IrO2 (Pa-3), N substituting for O, 1 in 16 | r²SCAN | density of states N(E) averaged over approximately EF ± 0.4 eV 0.554 states/eV per atom
W₃Pt (Pm3̄n) | SevenNet-0 (machine-learned potential) | formation enthalpy -0.1 eV per atom